{"compound": "Ag2F3", "space_group": "R-3c", "system": "(01-12) surface", "method": "r²SCAN", "surface energy [J/m2]": 0.15}